* ideal β-cristobalite germanium oxide (space group No. 227): GLLB-SC (remark: doubtful) hole eff. mass (directional harmonic avg.) 1.485 m_e
* tetragonal strontium dioxide (SrO2) (space group No. 139): rSCAN hole eff. mass (directional harmonic avg.) 2.384 m_e